DFT results

Calculations on H_i in c-boron nitride (neutral charge state with 1 unpaired electron) with DFT-HSE06 (remark: from a small supercell, whose images affect the defect strongly) yield a hydrogen–nitrogen separation for the 2nd through 4th closest neighboring nitrogen atoms of 2.05 Å and a k_stretch(H–N) for the 2nd–4th closest N atoms to H of 3.0 eV/Å².